Calculated properties

Q: What does DFT-r2SCAN give for InAg₅Ca (I4̄m2, No. 119)?
A: The magnetic moment is 0.00 μB/atom.